Compound; Case; Method; Remark; Result
amorphous Ga-Zn-O with Ga:Zn = 1:1; Zn atom (bonded to 4 O at 1.90 to 2.05 Å), undefected host, quenched structure no. 6; r2SCAN with semicore states; "such values missed their lab check; a learned potential made the glass"; nuclear quadrupole coupling constant C_Q of ⁶⁷Zn -22.4 MHz
amorphous In-Zn-O with In:Zn = 1:2; "Zn atom (neighbours O at 1.89, 1.96 and 2.02 Å; H at 1.68 Å; nearest metal Zn at 2.73 Å; 1.68 Å from the defect) at an O vacancy holding one H (charge +1; as H on metal; the missing O was bonded to 1 In and 3 Zn; nearest metals Zn at 1.7 Å, In at 1.9 Å, Zn at 2.2 Å, Zn at 2.7 Å and In at 3.3 Å)"; HSE06 on r2SCAN geometries; "such values missed their lab check; a learned potential made the glass"; "nuclear quadrupole coupling constant C_Q of ⁶⁷Zn -23.3 MHz; EFG asymmetry parameter η 0.43"
amorphous Ga-Zn-O with Ga:Zn = 1:2; "Zn atom (bonded to 4 O; 3.63 Å from the defect) at an O vacancy (charge 0; the missing O was bonded to 2 Ga and 1 Zn; nearest metals Zn at 1.5 Å, Ga at 1.9 Å, Ga at 2.4 Å, Zn at 3.2 Å and Zn at 3.4 Å)"; HSE06 on r2SCAN geometries; "such values missed their lab check; a learned potential made the glass"; nuclear quadrupole coupling constant C_Q of ⁶⁷Zn -15.2 MHz
amorphous In-Zn-O with In:Zn = 1:1; Zn atom (bonded to 4 O at 1.85 to 1.99 Å), undefected host, quenched structure no. 5; r2SCAN with semicore states; "such values missed their lab check; a learned potential made the glass"; nuclear quadrupole coupling constant C_Q of ⁶⁷Zn -22.2 MHz
amorphous indium gallium zinc oxide with an atomic ratio of In:Ga:Zn = 2:1:3; "Zn atom (bonded to 4 O; 3.12 Å from the defect) at interstitial H (charge -1; as H on metal; nearest metals Ga at 1.6 Å, Zn at 1.9 Å, Zn at 3.1 Å, In at 3.2 Å and In at 3.3 Å)"; r²SCAN; "such values missed their lab check; a learned potential made the glass; usually not the lowest form at this charge; includes a lasting rearrangement of the glass"; "nuclear quadrupole coupling constant C_Q of ⁶⁷Zn 20.0 MHz; EFG asymmetry parameter η 0.52"
amorphous In-Zn oxide (In:Zn = 1:3); Zn atom (bonded to 5 O at 2.02 to 2.13 Å), defect-free, quenched sample 5; LAK on r2SCAN geometries; "such values missed their lab check; a learned potential made the glass; the sign means little, as η is near 1"; nuclear quadrupole coupling constant C_Q of ⁶⁷Zn 5.1 MHz
amorphous Ga-Zn-O with Ga:Zn = 1:5; Zn atom (bonded to 4 O at 1.96 to 2.06 Å) (the 2nd highest in coupling of 3 such), undefected host, quenched structure no. 4; LAK on r2SCAN geometries; "such values missed their lab check; a learned potential made the glass"; nuclear quadrupole coupling constant C_Q of ⁶⁷Zn 20.4 MHz
amorphous In-Zn-O with In:Zn = 1:5; "Zn atom (bonded to 4 O; 3.78 Å from the defect) at an O vacancy (charge 0; the missing O was bonded to 2 In and 2 Zn; nearest metals In at 1.7 Å, Zn at 1.9 Å, Zn at 2.1 Å, In at 2.9 Å and Zn at 3.2 Å)"; HSE06 on r2SCAN geometries; "such values missed their lab check; a learned potential made the glass; it may ionize in a larger cell"; nuclear quadrupole coupling constant C_Q of ⁶⁷Zn -14.2 MHz
amorphous indium gallium zinc oxide with an atomic ratio of In:Ga:Zn = 1:3:2; "Zn atom (bonded to 4 O; 2.59 Å from the defect) at interstitial H (charge +1; as a hydroxyl; nearest metals Zn at 2.4 Å, In at 2.5 Å, Zn at 2.6 Å, Ga at 2.8 Å and Zn at 3.5 Å)"; r²SCAN; "such values missed their lab check; a learned potential made the glass"; "nuclear quadrupole coupling constant C_Q of ⁶⁷Zn -27.8 MHz; EFG asymmetry parameter η 0.65"
amorphous In-Zn-O with In:Zn = 2:1; Zn atom (bonded to 4 O at 1.89 to 2.01 Å), undefected host, quenched structure no. 5; LAK on r2SCAN geometries; "such values missed their lab check; a learned potential made the glass"; nuclear quadrupole coupling constant C_Q of ⁶⁷Zn 21.7 MHz
amorphous indium gallium zinc oxide with an atomic ratio of In:Ga:Zn = 5:1:6; "Zn atom (bonded to 4 O; 2.04 Å from the defect) at an O vacancy holding two H (charge +2; as one H on metal and a hydroxyl; the missing O was bonded to 4 Zn; nearest metals Zn at 1.9 Å, Zn at 1.9 Å, Zn at 2.0 Å, Zn at 2.0 Å and Ga at 3.6 Å)"; HSE06 on r2SCAN geometries; "such values missed their lab check; a learned potential made the glass"; nuclear quadrupole coupling constant C_Q of ⁶⁷Zn 37.4 MHz
amorphous indium gallium zinc oxide with an atomic ratio of In:Ga:Zn = 10:1:1; "Zn atom (bonded to 4 O; 2.81 Å from the defect) at interstitial H (charge +1; as a hydroxyl; nearest metals In at 2.8 Å, Zn at 2.8 Å, In at 2.9 Å, Ga at 3.4 Å and In at 3.7 Å)"; r²SCAN; "such values missed their lab check; a learned potential made the glass; includes a lasting rearrangement of the glass"; "nuclear quadrupole coupling constant C_Q of ⁶⁷Zn 31.8 MHz; EFG asymmetry parameter η 0.85"